When hexagonal RhB is calculated with rev-vdW-DF2, the nearest-neighbor B-B distance is 2.072 angstrom, the minimum B-Rh distance is 2.203 angstrom and the nearest-neighbor Rh-Rh distance is 2.841 angstrom.
We ran harmonic transition-state theory on r2SCAN+rVV10//rev-vdW-DF2 on the reaction Ir(cod)* → Ir(cyclo[CCH2CH2CHCHCH2CH2CH])* + H* on Ir(211) (cod: 1,5-cyclooctadiene) (remark: the same calculation in rev-vdW-DF2 missed its lab check on barriers) and found that its log10 of the forward rate coefficient in s⁻¹ at 200 °C is 12.8, its log10 of the forward rate coefficient in s⁻¹ at 300 °C is 12.7, its log10 of the forward rate coefficient in s⁻¹ at 400 °C is 12.7 and its log10(k_rev/s⁻¹) at 300 °C, per site at unit coverages is 5.6.
When the oxidation of the Ge–Si bond in the SiGe cluster model Ge(SiH3)(OH)2-SiH3 by HO2⁻ in water (no further explicit waters, etchant at 1 mol/L, an alternative to the lowest path found, multistep oxidation) is calculated with ωB97M-V/C-PCM//B3LYP-D4 (remark: this method missed its lab check; with so few waters the separated reactants lie too high, so the etchant seems too reactive; ωB97M-V's barriers for Ge and SiGe are far above those from measured etch rates), the Gibbs free energy barrier at 25 °C (largest rise from the reactants or any preceding minimum) is 42.8 kJ mol⁻¹.
We ran PBE0-D3(BJ)//ωB97X-D3(BJ) on the precursor complex in the gas-phase ligand metathesis of VCl4 with Al(CH3)3 giving V(CH3)Cl3 and Al(CH3)2Cl (spin multiplicity 2) (remark: not checked against measurements) and found that its H − H(separated reactants) at 298 K is -23.9 kJ mol⁻¹.
We ran r2SCAN + T-matrix and Boltzmann transport on Mg on C's site in 3C-SiC (space group F-43m) (charge +4, Mg relaxed off the site, like an interstitial beside a vacancy, no free-carrier scattering, 1e20 defects/cm³, 300 K, relaxation-time approximation) (remark: this method missed its lab check on dopants that give free carriers; the defect's scattering is probably a little low; may not be converged in the phonon mesh) and found that its phonon frequency at 50% thermal conductivity accumulation is 1.9 THz and its phonon MFP Λ at κ_cum/κ_L = 50% is 3800 nm.
When the gas-phase dissociative electron attachment e⁻ + PhCHO → C7H5O (SMILES O=[C]c1ccccc1) + H⁻ (parent molecule: benzaldehyde) is calculated with r2SCAN-D4//ωB97X-D3(BJ) (remark: not checked against measurements), the thermochemical threshold at 0 K is 3.01 eV.
When monoclinic (P21/c) Hf0.5Zr0.5O2 with Cr on 6.25% of the cation sites and compensating vacancies on 1.56% of the O sites (stress-free, one quasi-random Hf15Zr15Cr2O63 cell) is calculated with r2SCAN+rVV10, the Bader charge of Cr (average) is 1.87 e, the Bader charge of Hf (average) is 2.72 e, the Bader charge of Zr (average) is 2.68 e and the Bader charge of O (average) is -1.34 e.
When HfCl4 adsorbed on Si(110)-(1×1)-H with monolayer H termination of the top Si atoms (molecular adsorbate, areal density 0.80 nm⁻²) is calculated with ωB97M-V//r2SCAN+rVV10 (remark: not checked against measurements), the adsorption energy (negative if bound) is -0.46 eV.
We ran TASK on r2SCAN geometries on the intrinsic stacking fault (ISF) on (111) in ZnSe (space group #216) (ε_∥ = −2% (biaxial, in-plane, tension positive), repeat distance 46 Å) (remark: not checked against measurements; a shift away from the gap comes only from the repetition) and found that its calculated bandgap narrowing is -0.004 eV, its valence band maximum relative to that of the perfect crystal is 0.004 eV and its CBM shift relative to the perfect crystal is 0.008 eV.
We ran r2SCAN on an O atom (bonded to 1 Ga and 2 Zn; 3.70 Å from the defect) at an O vacancy (charge +2; the missing O was bonded to 1 In, 1 Ga and 2 Zn; nearest metals Zn at 2.4 Å, Zn at 2.4 Å, Ga at 2.6 Å, Zn at 3.3 Å and Ga at 3.4 Å) in non-crystalline In–Ga–Zn oxide with [In]:[Ga]:[Zn] = 1:1:2 (remark: such values missed their lab check; a learned potential made the glass; includes a lasting rearrangement of the glass) and found that its nuclear quadrupole coupling constant C_Q of ¹⁷O is 4.70 MHz and its EFG tensor asymmetry is 0.46.
We ran PBE0-D3(BJ) on the gas-phase reaction ZnMe(NHiPr) → ZnHMe + HN=CMe2 (remark: not checked against measurements) and found that its ΔH(298 K) of reaction is 100.3 kJ mol⁻¹ and its ΔS_rxn at 298 K and 1 bar is 137 J/(mol K).
When Si vacancy in CaSi2 (space group R-3m) is calculated with RPBE + transition-state theory with r2SCAN vibrations (remark: the same calculation in r2SCAN missed its lab check on diffusion in compounds; a lower path may exist; an unusually large prefactor, for which the harmonic approximation is untested), the log10 D_d ∥ c (defect diffusivity in cm²/s, T = 300 °C) is -38.1.
When the reaction Si-N + H2O → Si-OH + H-N of one molecule with one Si-N bond in H-containing amorphous SiOCN (11 at.% H, simulated as Si40O40N18C10H14) (cleavage of one typical 1.72 Å bond between the attacked Si (bonded to 2 O, 2 N) and N (bonded to 3 Si, at 122° and 127° to the cleaved bond)) is calculated with PBE0-D3(BJ) on r2SCAN+rVV10 geometries (remark: the same calculation in r2SCAN+rVV10 missed its lab check on reaction energies; the glass is a bond-switching model; the attacked bond doesn't fully break), the Δ_rE relative to the infinitely separated molecule and glass, negative if exoergic is 1.14 eV.
We ran HSE06 on the carbon-vacancy pair (CN–VN) in Si2N2O (space group #36) (charge -1, spin 1/2, about C1 symmetry, nucleus: Si with 1 O at 1.66 Å, 1 N at 1.75 Å and 1 C at 1.76 Å, 2.99 Å from the atom with the most spin) and found that its Voronoi atomic spin population ρ is 0.167 electrons, its local s-channel spin population (PAW-sphere projection) is 0.028 electrons, its site-projected net spin of p character (PAW sphere) is 0.046 electrons and its atomic d spin population ρ_d (PAW sphere) is 0.013 electrons.
When selenium on a copper site at a coherent twin boundary (CTB) on (111) in Cu (space group #225) is calculated with r2SCAN, the Q_Bader(Se), site nearest the fault plane is -0.54 e, the d_min(Se–X) at the site nearest the fault plane, X = any neighboring atom is 2.586 angstrom, the QTAIM charge of Se at a site remote from the fault is -0.54 e, the Se nearest-neighbour distance far from the fault plane is 2.584 angstrom and the V_rel (far from the fault) is 7.8 Å^3.
When the reaction PH3 → PH2* + H* (with the H going to the surface's N, opening one of the surface's Si-N bonds) on amorphous Si3N4 surface with 4.3 NH2 nm⁻² and 4.3 NH nm⁻² (1.16 nm² surface unit cell) is calculated with HSE06-D3(BJ)//r2SCAN+rVV10 (remark: r2SCAN+rVV10 missed its lab check on barriers; an unconfirmed saddle; its edge-sharing tetrahedra may be unusually reactive; one patch of a glass that a learned potential made; the saddle may be that of another motion; the slab has a lower form), the transition-state energy relative to the adsorbed state is 1.00 eV and the transition-state energy referenced to the reactants at infinite separation is 0.56 eV.